Relaxed structures from a DFT study of Y on Hf's site next to Y on Hf's site in HfSiO4 (I41/amd)

They can include metastable forms, forms that only their symmetry keeps from distorting, and reference structures, such as a clean host or a free molecule. Many lattices were held, and may come from another functional. Learned potentials proposed many of the starting structures, and made any amorphous part.

A supercell with the defect (28 Hf, 120 O, 30 Si and 2 Y atoms, net moment 2 μB), relaxed in HSE06:
180
Lattice="9.8718 3.2906 8.9562 3.2906 -9.8718 -8.9562 -3.2906 9.8718 -8.9562" pbc="T T T"
O 0.004 0.392 -16.663
Si 0.006 1.646 -15.638
O 1.235 -1.664 -15.26
O 1.23 1.652 -14.568
Hf 3.289 1.654 -14.135
O 3.302 -0.42 -13.77
O -0.013 3.716 -13.107
Si 3.316 -1.63 -12.691
Hf -0.008 1.637 -12.685
O 2.074 -4.924 -12.278
O 2.079 1.651 -12.263
O 4.502 1.651 -12.275
O 2.109 -1.627 -11.61
O 4.528 -1.624 -11.614
Si 3.295 -4.882 -11.202
Si 3.293 1.655 -11.185
Hf -0.026 4.919 -11.203
O 0.01 0.422 -10.787
O 6.593 0.442 -10.785
O -0.013 2.848 -10.789
O 6.559 2.862 -10.796
O 3.345 -6.077 -10.121
O 3.291 -3.669 -10.128
O 3.304 0.442 -10.109
O 3.281 2.868 -10.111
Y 3.141 -8.222 -9.657
Hf 3.316 -1.628 -9.695
Si -0.002 1.636 -9.713
Si 6.587 1.657 -9.707
Hf 3.228 4.944 -9.702
O 1.25 -1.646 -9.283
O 5.377 -1.627 -9.287
O -1.237 4.915 -9.284
O 1.181 4.918 -9.288
O 5.247 4.939 -9.265
O 5.372 -4.888 -8.593
O 1.212 1.64 -8.635
O 5.373 1.653 -8.63
O 7.804 1.67 -8.629
O -1.203 8.186 -8.599
Hf 3.293 -4.928 -8.205
Si 6.589 -1.627 -8.209
Hf 3.298 1.653 -8.213
Si -0.026 4.921 -8.207
Si 6.463 4.935 -8.197
O 3.304 -2.855 -7.802
O 3.304 -0.425 -7.791
O 3.253 3.722 -7.787
O 3.251 6.157 -7.795
O 3.282 -6.968 -7.702
O 6.597 -2.839 -7.126
O 6.581 -0.417 -7.13
O -0.012 3.711 -7.128
O 6.527 3.724 -7.119
O -0.011 6.136 -7.126
O 6.537 6.146 -7.118
Hf 0.001 1.636 -6.763
Hf 6.573 -4.897 -6.712
Si 3.3 -1.646 -6.717
Hf 6.591 1.652 -6.721
Si 3.27 4.943 -6.715
Hf 0.008 8.204 -6.716
O 2.066 -4.915 -6.302
O 4.505 -4.917 -6.292
O 2.061 1.639 -6.33
O 8.671 1.623 -6.302
O 4.508 1.652 -6.331
O 2.079 8.236 -6.306
O 4.507 8.219 -6.307
O 2.077 -1.665 -5.65
O 4.515 -1.666 -5.64
O 8.656 -1.637 -5.635
O 8.654 4.929 -5.611
O 2.056 4.955 -5.639
O 4.491 4.958 -5.641
Si 3.285 1.644 -5.26
Si 3.281 -4.935 -5.225
Hf 6.583 -1.631 -5.223
Si 9.893 1.639 -5.228
Hf 6.572 4.929 -5.221
Hf -0.008 4.958 -5.226
Si 3.294 8.23 -5.227
O 6.565 -6.141 -4.809
O 6.569 -3.71 -4.812
O -0.042 0.405 -4.833
O 6.625 0.435 -4.824
O -0.029 2.871 -4.823
O 6.635 2.858 -4.824
O 0.011 7.026 -4.815
O 6.582 6.998 -4.812
O 9.82 -3.716 -4.156
O 3.3 0.387 -4.24
O 3.286 2.899 -4.235
O 9.91 2.859 -4.156
O 3.297 9.448 -4.15
O 3.278 -3.726 -4.14
O 9.911 0.425 -4.147
O 3.29 7.018 -4.147
Si -0.183 1.634 -3.819
Si 6.544 -4.926 -3.735
Hf 3.288 -1.653 -3.737
Hf 9.867 -1.645 -3.733
Si 6.699 1.646 -3.746
Hf 3.277 4.943 -3.737
Si 6.574 8.209 -3.733
O 1.209 -1.693 -3.35
O 5.363 -1.627 -3.314
O 7.791 -1.636 -3.32
O 5.358 4.912 -3.314
O 7.789 4.928 -3.312
O 1.204 4.976 -3.343
O 1.147 1.637 -2.785
O 5.331 -4.935 -2.659
O 7.747 -4.928 -2.65
O 7.915 1.642 -2.677
O 5.362 8.212 -2.656
O 7.785 8.208 -2.655
O 5.546 1.647 -2.63
Y 3.44 1.641 -2.285
Hf 9.782 -4.933 -2.234
Si 6.58 -1.639 -2.237
Hf 9.934 1.637 -2.241
Si 6.576 4.924 -2.235
Hf 3.3 8.244 -2.244
O 3.29 -2.912 -1.814
O 9.845 -2.858 -1.837
O 3.236 -0.504 -1.821
O 9.892 -0.434 -1.823
O 3.22 3.787 -1.812
O 3.292 6.198 -1.819
O 6.561 -2.856 -1.163
O 6.569 6.139 -1.157
O 6.58 10.256 -1.167
O 6.608 -0.433 -1.149
O 6.604 3.719 -1.147
Hf 6.671 1.643 -0.752
Si 3.286 -1.699 -0.74
Si 9.873 -1.652 -0.749
Si 3.278 4.989 -0.739
Hf 6.572 8.209 -0.742
O 10.907 -4.938 -0.356
O 8.706 1.637 -0.336
O 4.51 8.242 -0.33
O 2.144 1.654 -0.201
O 4.635 1.65 -0.248
O 4.507 -1.657 0.335
O 8.662 -1.655 0.334
O 11.09 -1.663 0.328
O 4.503 4.95 0.33
O 8.661 4.93 0.333
Hf 6.586 -1.645 0.747
Si 9.909 1.635 0.749
Hf 6.574 4.931 0.747
Si 3.474 1.655 0.833
Hf 6.595 11.51 0.751
O 6.633 0.426 1.17
O 6.634 2.865 1.174
O 6.574 7.005 1.164
O 6.582 9.435 1.161
O 3.32 0.42 1.837
O 9.884 0.42 1.826
O 3.332 2.885 1.846
O 9.889 2.85 1.822
Hf 9.871 -1.66 2.237
Si 6.605 1.644 2.243
Si 6.577 8.223 2.24
O 5.358 4.937 2.634
O 7.795 4.942 2.667
O 5.367 1.64 3.303
O 7.805 1.644 3.336
O 7.793 8.217 3.32
Hf 9.88 1.607 3.726
Si 6.558 4.938 3.727
O 9.855 -0.451 4.14
O 6.528 3.716 4.795
Hf 6.588 1.65 5.223
O 8.66 1.631 5.64
O 8.527 4.93 6.218
Si 9.884 1.592 6.709
O 9.944 2.795 7.782
